Computed values

With LDA against the same mixture relaxed again, we obtain for ScAgSn2 in P4/mmm, No. 123 (compare: mixture) a formation energy with respect to competing phases (LDA) of 1 meV atom⁻¹.
With LDA against the same mixture relaxed again, we obtain for Y4Ga2O9 in P2_1/c, No. 14 (compare: mixture) a formation energy with respect to competing phases (LDA) of 44 meV atom⁻¹.
Calculations on Hf2AlN MAX phase in P6_3/mmc, No. 194 (compare: mixture) with LDA against the same mixture relaxed again yield a formation energy with respect to competing phases (LDA) of 4 meV atom⁻¹.
With LDA against the same mixture relaxed again, we obtain for In3Se4 in R-3m (compare: mixture) a formation energy with respect to competing phases (LDA) of -16 meV atom⁻¹.
With LDA against the same mixture relaxed again, we obtain for Sc3SeS2 in Immm, No. 71 (compare: mixture) a formation energy with respect to competing phases (LDA) of 61 meV atom⁻¹.
With LDA against the same mixture relaxed again, we obtain for Ni3InGe2 in P6/mmm, No. 191 (compare: mixture) a formation energy with respect to competing phases (LDA) of -5 meV atom⁻¹.
Calculations on columbite-type magnesium niobate (compare: mixture) with LDA against the same mixture relaxed again yield a formation energy with respect to competing phases (LDA) of -51 meV atom⁻¹.
Calculations on Ca3Pt7Si4 in C2/m (compare: mixture) with LDA against the same mixture relaxed again yield a formation energy with respect to competing phases (LDA) of 10 meV atom⁻¹.
With LDA against the same mixture relaxed again, we obtain for Zr2AlC MAX phase (compare: mixture) a formation energy with respect to competing phases (LDA) of 26 meV atom⁻¹.